{"compound": "shorted FeCAP made of (001)-oriented Pca21 Hf0.5Zr0.5O2 and (100)-oriented, oxygen-terminated IrO2 electrodes", "system": "8 cation planes thick, ordered alloy, rutile IrO2 strained to fit the film, abrupt single-domain model, polarization counted from cubic fluorite, with 1/2 O added for each outermost cation at its top interface, polarized toward the top interface, at the interface that the polarization points toward", "method": "r2SCAN+rVV10", "remark": "not checked against measurements; an electrode reconstructed; the film reconstructed here", "areal density of contacts from the film's Zr to the electrode's O [per nm²]": 3.8, "shortest length of contacts from the film's Zr to the electrode's O [Å]": 2.22, "mean length of contacts from the film's Zr to the electrode's O [Å]": 2.41, "areal density of contacts from the film's Hf to the electrode's Ir [per nm²]": 6.3, "shortest length of contacts from the film's Hf to the electrode's Ir [Å]": 2.89, "mean length of contacts from the film's Hf to the electrode's Ir [Å]": 3.39}
{"compound": "a shorted capacitor of polar (Pca21) Hf0.5Zr0.5O2 (001) between O-ended RuO2(100) electrodes", "system": "10 cation planes thick, ordered alloy, rutile RuO2 strained to fit the film, abrupt single-domain model, polarization counted from cubic fluorite, at the interface that the polarization points toward", "method": "r2SCAN+rVV10", "remark": "not checked against measurements; the film reconstructed here", "areal density of contacts from the film's Zr to the electrode's O [per nm²]": 6.3, "shortest length of contacts from the film's Zr to the electrode's O [Å]": 2.03, "mean length of contacts from the film's Zr to the electrode's O [Å]": 2.18, "areal density of contacts from the film's Hf to the electrode's Ru [per nm²]": 7.6, "shortest length of contacts from the film's Hf to the electrode's Ru [Å]": 2.67, "mean length of contacts from the film's Hf to the electrode's Ru [Å]": 3.33}